HISS run on an interstitial N2 molecule in amorphous Ga2O3 (remark: a learned potential made the glass; not checked against measurements; a lower hop is often missed; one hop doesn't show how mobile it is) finished: σ of the lowest single-hop migration energy Em of N2 over void-adjacent sites (q = 0) = 0.75 eV
HSE06 (relaxed in HSE06) run on single O2 molecule in an interstitial position in low-density (5.53 g/cm³) amorphous InGaZnO4 (remark: a learned potential made the glass; not checked against measurements; it may sooner change its charge at most sites; a lower hop is often missed; one hop doesn't show how mobile it is) finished: σ of the lowest single-hop migration energy Em of O2 over void-adjacent sites (q = 0) = 0.96 eV
HISS run on N2_i molecule in a-In-Ga-Zn-O at an In:Ga:Zn atomic ratio of 1:4:1 (remark: a learned potential made the glass; not checked against measurements; a lower hop is often missed; one hop doesn't show how mobile it is; the sites that gave a value needn't be typical) finished: σ of the lowest single-hop migration energy Em of N2 over void-adjacent sites (q = 0) = 0.86 eV
DD-PBE0 run on molecule of O2 occupying an interstice in an amorphous oxide of Ga and Zn in the atomic ratio 2:1 (remark: a learned potential made the glass; not checked against measurements; it may sooner change its charge at most sites; a lower hop is often missed; one hop doesn't show how mobile it is) finished: σ of the lowest single-hop migration energy Em of O2 over void-adjacent sites (q = 0) = 1.08 eV